Pb₃(CO₃)₂F₂ (C2) / r2SCAN, of the electrons alone, at long wavelengths / optical refractive index: 1.986 / birefringence Δn: 0.223
NaTlPb2 (P4/mmm) / r2SCAN / E_form: -0.13 eV atom⁻¹